With LAK, we obtain for an N vacancy in a stack of amorphous HfO2 between TiN(001) electrodes (in the electrode's outer plane at interface 1, at a site bonded to 5 Ti, 8.6×10¹³ per cm²) (remark: one site in one model; only its sign was checked against measurements) an electron Schottky barrier shift (positive if the effective work function rises) of -0.05 eV.